LaYAu2Ge2 in Imm2 by BEEF-vdW (remark: doubtful: it includes the strain energy of another functional's geometry) => energy of mixing from LaAuGe and YAuGe in the P63/mmc structure 12.93 meV/atom